Computed values

Crystal  Space group  Case  experiment  Theory  Result
ordered GaP₀.₆As₀.₄  No. 5  -2% biaxial strain parallel to (010)  GaP0.6As0.4 (alloy, F-43m): smallest direct gap 2.16 eV (polycrystal, 1e+17 carriers per cm³, 300 K, electroreflectance)  HSE06@PBE  calculated minimum direct band gap 2.218 eV
Ag₂CrO₂  No. 164  magnetic ordering: 120° spiral  -  PBEsol  DOS within ~0.4 eV of E_F 0.500 states/eV per atom; largest single-site spin moment (m_max) 2.404 μ_B